interstitial H near the interface of amorphous Al2O3 on bixbyite In2O3(001), 1.2 Å into the amorphous Al2O3 from interface 1, bonded to 1 O at charge +1, bonded to 2 In at charge -1 by hybrid DFT (HSE06) (remark: one site in one model; one charge is only metastable; this method missed its lab check; includes rebonding) → vertical level above valence band of bixbyite In2O3 (charge 0 to +1) 0.59 eV, E(q = +1, geometry of q = 0) − E(q = +1, relaxed geometry) 5.24 eV, ΔQ = (Σ mi ΔR_i²)^½ between charge states +1 and 0 3.8 amu^½ Å
Ni3Si (Pm-3m), bound P–vacancy pair, with the vacancy on the Ni site,, 11 Ni and 1 Si neighbouring P, after migration of one Si from its own sublattice to that of Ni, energy to create the vacancy included, P supplied by P2 gas, Ni removed to a pure Ni reservoir by r2SCAN+rVV10 on rescaled r2SCAN geometries (remark: not checked against measurements) → solution energy without ZPE correction -0.74 eV, solution energy E_sol with r²SCAN ZPE -0.73 eV